DFT results

rev-vdW-DF2 predicts that CoNiGaHg intermetallic (Pmmm) (remark: doubtful: it includes the strain energy of another functional's geometry) has an enthalpy of mixing ΔH_mix from the P4/mmm end members CoNiGa2 and CoNiHg2 of 69.68 meV/atom.